Computed values

| compound | space group | system | functional | remark | result |
|---|---|---|---|---|---|
| quartz (silicon(IV) oxide) | P3₂21 | niobium dopant on a silicon site, in its lowest form at each charge | DD-r2SCAN | the supercell may bias an open shell's anisotropy; not checked against measurements | dE_f/dε_∥ ((001) biaxial strain, tension positive, charge state -1, E_F = E_VBM) -91 meV/%; rate of change of the formation energy with uniaxial-stress tensile strain along [100], q = -1, Fermi energy at the valence band edge, lowest value over orientations -61 meV/%; formation energy change per unit tensile strain under [100] uniaxial stress, highest value over orientations, q = -1, E_F at the valence band maximum 6 meV/% |
| MgO | Fm-3m | B on Mg's site next to B on Mg's site, in its lowest form at each charge | DFT-r2SCAN | the supercell may bias an open shell's anisotropy; not checked against measurements | lowest (most negative or least positive) strain derivative of the formation energy among defect orientations, (001) biaxial tension, charge state -1, Fermi level at the valence band maximum -255 meV/%; largest (most positive) strain derivative of the formation energy among defect orientations, (001) biaxial tension, charge state -1, Fermi level at the valence band maximum 56 meV/%; rate of change of the formation energy with uniaxial-stress tensile strain along [110], q = -1, Fermi energy at the valence band edge, lowest value over orientations -123 meV/%; formation energy change per unit tensile strain under [110] uniaxial stress, highest value over orientations, q = -1, E_F at the valence band maximum 118 meV/% |
| bixbyite diindium trioxide | Ia3̄ | iron dopant on an indium site, in its lowest form at each charge | DFT-HSE06 | the supercell may bias an open shell's anisotropy; not checked against measurements | lowest (most negative or least positive) strain derivative of the formation energy among defect orientations, (001) biaxial tension, charge state +1, Fermi level at the valence band maximum 76 meV/%; largest (most positive) strain derivative of the formation energy among defect orientations, (001) biaxial tension, charge state +1, Fermi level at the valence band maximum 92 meV/%; rate of change of the formation energy with uniaxial-stress tensile strain along [110], q = +1, Fermi energy at the valence band edge, lowest value over orientations -23 meV/%; formation energy change per unit tensile strain under [110] uniaxial stress, highest value over orientations, q = +1, E_F at the valence band maximum 79 meV/% |
| alpha-aluminum(III) oxide | R3̄c | cobalt interstitial, in its lowest form at each charge | DFT-r2SCAN | the supercell may bias an open shell's anisotropy; not checked against measurements | dE_f/dε_∥ ((001) biaxial strain, tension positive, charge state +1, E_F = E_VBM) -101 meV/%; rate of change of formation energy with axial tensile strain, stress applied along [100] only, charge +1, electron chemical potential at the valence band maximum -35 meV/% |
| InGaZnO₄ (indium gallium zinc oxide) | P2/m | tungsten dopant on an indium site, with its cations ordered, in its lowest form at each charge | DFT-HSE06 | the supercell may bias an open shell's anisotropy; not checked against measurements | dE_f/dε_∥ ((001) biaxial strain, tension positive, charge state +1, E_F = E_VBM) 104 meV/%; rate of change of formation energy with axial tensile strain, stress applied along [100] only, charge +1, electron chemical potential at the valence band maximum 9 meV/% |
| monoclinic hafnium(IV) oxide | - | manganese dopant on a hafnium site, in its lowest form at each charge | DFT-HSE06 | the supercell may bias an open shell's anisotropy; not checked against measurements | dE_f/dε_∥ ((001) biaxial strain, tension positive, charge state -2, E_F = E_VBM) -125 meV/%; rate of change of formation energy with axial tensile strain, stress applied along [100] only, charge -2, electron chemical potential at the valence band maximum -98 meV/% |
| tetragonal germanium(IV) oxide | - | nitrogen dopant on an oxygen site complexed with an oxygen-site vacancy, in its lowest form at each charge | DFT-r2SCAN | the supercell may bias an open shell's anisotropy; not checked against measurements | dE_f/dε_∥ ((001) biaxial strain, tension positive, charge state +2, E_F = E_VBM) -58 meV/%; rate of change of formation energy with axial tensile strain, stress applied along [100] only, charge +2, electron chemical potential at the valence band maximum -15 meV/% |
| cubic yttrium sesquioxide | Ia3̄ | manganese dopant on an yttrium site, in its lowest form at each charge | DD-r2SCAN | the supercell may bias an open shell's anisotropy; not checked against measurements | dE_f/dε_∥ ((001) biaxial strain, tension positive, charge state +1, E_F = E_VBM) 179 meV/%; rate of change of the formation energy with uniaxial-stress tensile strain along [110], q = +1, Fermi energy at the valence band edge, lowest value over orientations 57 meV/%; formation energy change per unit tensile strain under [110] uniaxial stress, highest value over orientations, q = +1, E_F at the valence band maximum 87 meV/% |